Calculated properties

4H-SiC (P63mc) doped with vanadium to 1.3×10²¹ cm⁻³ (2.78% of the carbon sites), neutral dopants in a periodic supercell, hexagonal site with 4 Si neighbours, lattice fixed at the undoped host's r2SCAN values, site symmetry m, without spin-orbit coupling by HSE06 on r2SCAN geometries (remark: not checked against measurements; another form is close in energy, and other methods may prefer it) → magnetic moment per dopant 1 μB, magnetic moment on V 0.85 μB, magnetic moment on V's neighbors -0.03 μB
cubic SiC (3C, F-43m) with 6.25% of the silicon atoms replaced by oxygen (3.0×10²¹ cm⁻³), periodically repeated neutral impurities of C2v symmetry, r2SCAN lattice of the pure host, spin-orbit coupling not included by DFT-r2SCAN (remark: not checked against measurements) → magnetic moment per dopant 2 μB, magnetic moment on O 0.13 μB, magnetic moment on O's neighbors 0.80 μB
ZnO (P63mc) at a doping level of 2.6×10²¹ cm⁻³ (6.25% substitution of Zn by Mo), q = 0 dopants in a periodic supercell, undoped-host r2SCAN lattice parameters, site symmetry Cs, scalar-relativistic by TASK on r2SCAN geometries (remark: not checked against measurements; another form is close in energy, and other methods may prefer it; dopant states pin the Fermi level, so the carrier count is an estimate) → magnetic moment per dopant 3.28 μB, magnetic moment on Mo 2.61 μB, magnetic moment on Mo's neighbors 0.08 μB
I-doped 2H-WS2 (P63/mmc) with 2.08% of S sites substituted (7.7×10²⁰ cm⁻³), neutral dopants periodically arranged in the layered bulk, cell fixed to the undoped r2SCAN+rVV10 one, spin-orbit interaction omitted by LAK on r2SCAN+rVV10 geometries (remark: not checked against measurements; its carriers are neither clearly free nor bound) → magnetic moment per dopant 0.32 μB, magnetic moment on I 0.02 μB, magnetic moment on I's neighbors 0.22 μB
MgZnO2, Pmc2₁ phase, with 12.5% of Mg replaced by Mo (2.6 × 10^21 cm^-3), ordered alloy, periodic array of neutral dopants, at the undoped r2SCAN lattice, site symmetry 1, no spin-orbit coupling by LAK on r2SCAN geometries (remark: not checked against measurements; the host is distorted throughout the cell; another form is close in energy, and other methods may prefer it) → magnetic moment per dopant 2 μB, magnetic moment on Mo 1.67 μB, magnetic moment on Mo's neighbors 0.16 μB
InGaZnO4 (space group R3m) doped with 1.4×10²¹ cm⁻³ Re on 11.1% of the Zn sites, crystal with Ga and Zn in separate layers, neutral periodic doping, lattice not relaxed after doping (undoped r2SCAN), site symmetry 1, without SOC by DFT-r2SCAN (remark: not checked against measurements; another form is close in energy, and other methods may prefer it) → magnetic moment per dopant 3.96 μB, magnetic moment on Re 2.89 μB, magnetic moment on Re's neighbors 0.41 μB
Si (Fd-3m) with V on 0.781% of the Si sites (3.9×10²⁰ cm⁻³), periodic array of neutral dopants, at the undoped r2SCAN lattice, no spin-orbit coupling by DFT-r2SCAN (remark: not checked against measurements; its carriers are neither clearly free nor bound) → magnetic moment per dopant 2.64 μB, magnetic moment on V 2.06 μB, magnetic moment on V's neighbors -0.08 μB
Br-doped 2H-MoS2 (P63/mmc) with 1.56% of S sites substituted (5.8×10²⁰ cm⁻³), bulk layered crystal, periodic neutral dopants, undoped r2SCAN+rVV10 lattice, site symmetry m, no SOC by r2SCAN on r2SCAN+rVV10 geometries (remark: not checked against measurements; another form is close in energy, and other methods may prefer it) → magnetic moment per dopant 0.99 μB, magnetic moment on Br 0.06 μB, magnetic moment on Br's neighbors 0.81 μB
N-substituted diamond (Fd-3m, N/(N+C) = 3.12%, N content 5.5×10²¹ cm⁻³), non-SOC calculation, ordered array of charge-neutral dopants, undoped r2SCAN cell parameters, dopant point group 3m by LAK on r2SCAN geometries (remark: not checked against measurements) → magnetic moment per dopant 1 μB, magnetic moment on N 0.18 μB, magnetic moment on N's neighbors 0.42 μB
crystalline InAlP2 (P-4m2) with 6.8×10²⁰ cm⁻³ of Ge impurities at 6.25% Al-site occupancy, ordered alloy, neutral dopants in a periodic supercell, undoped r2SCAN lattice parameters, without SOC by LAK on r2SCAN geometries (remark: not checked against measurements) → magnetic moment per dopant 1 μB, magnetic moment on Ge 0.20 μB, magnetic moment on Ge's neighbors 0.31 μB